First-principles data

crystal, method, remark, ΔrE for separately adsorbed species [eV]
splitting of CH3CH* into co-products CH3* and CH* on the (10-11) face of ruthenium, RPBE//rev-vdW-DF2, not checked against measurements, -0.65